| crystal | case | functional | remark | peak cross-section of the O K-edge absorption (1st of 2 peaks) [Mb] | peak cross-section of the O K-edge absorption (2nd of 2 peaks) [Mb] |
|---|---|---|---|---|---|
| a-InGaZnO$_{4}$ | O atom (neighbours Zn at 1.94 Å (which has 4 O), Zn at 1.95 Å (4 O), Zn at 2.06 Å (5 O), In at 2.51 Å (6 O); 3.32 Å from the defect) at an O vacancy (charge 0; the missing O was bonded to 2 In and 2 Zn; nearest metals In at 1.7 Å, Zn at 1.8 Å, In at 2.4 Å, Ga at 3.0 Å and Zn at 3.5 Å), 1 eV smearing, energy calibration from the experimental ZnO peak position | LAK with a full core hole on r2SCAN geometries | not checked against measurements; a learned potential made the glass; includes a lasting rearrangement of the glass | 0.85 | 0.99 |